Crystal, System, Functional, Remark, Result
β-Si₃N₄(0001) surface terminated with 6.0 NH₂ and 6.0 NH per nm², "band of the twist of CH2 bonded to C and N (mixed with the rock of CH3 bonded to C; one mode per cell) at the reacting site after the step N-Hf(NH2)(NEtMe)2* + NH3 → N-Hf(NH2)2(NEtMe)* + HNEtMe (earlier: Hf(NEtMe)4 binds at N-H and loses NEtMe as HNEtMe, then NH3 replaces the grafted group's NEtMe with NH2, releasing HNEtMe), computational cell 1.5 nm² in area", rev-vdW-DF2, such values missed their lab check in r2SCAN+rVV10; the product may have lower forms, harmonic vibrational wavenumber ν̃ 1251 1/cm
a-In–Ga–Zn–O with cation ratio In:Ga:Zn = 2:3:1, "Zn atom (bonded to 4 O; 3.25 Å from the defect) at interstitial H (charge -1; as a hydroxyl; nearest metals Ga at 2.1 Å, Ga at 2.3 Å, In at 2.4 Å, Zn at 2.7 Å and Zn at 3.2 Å)", r2SCAN, "such values missed their lab check; a learned potential made the glass; the structure isn't a minimum in HSE06; metals trap two of the electrons, and in HSE06 such forms are almost never as stable as charge +1", ⁶⁷Zn NQCC (C_Q) 17.9 MHz; quadrupolar asymmetry parameter η_Q 0.42
interstitially incorporated Nb in amorphous Ni₅₅W₄₅, "geometry-optimized from the largest cavities, site average", RPBE on r²SCAN geometries, the same calculation in r2SCAN missed its lab check; a learned potential made the glass; other atoms move most in some hops; single hops understate the barrier to diffusion, lowest barrier for a single hop 2.47 eV
intermediate in the gas-phase ligand-exchange reaction MoO₂Br₂ + TiCl₄ → MoO₂BrCl + TiBrCl₃, "S = 0, new bonds formed and old bonds not yet broken", ωB97X-D3(BJ), -, molar entropy at 298 K and 1 bar referenced to the isolated reactants -160.9 J/(mol K); sum of Hirshfeld charges on the atoms of the first reactant 0.04 e